DFT results

HSE predicts that a neutral missing bismuth atom in hexagonal SrAuBi (P63mc, hexagonal) (simulation box of 24 atoms) has a calculated ε(lowest unoccupied) − ε(highest occupied) of 0.000 eV.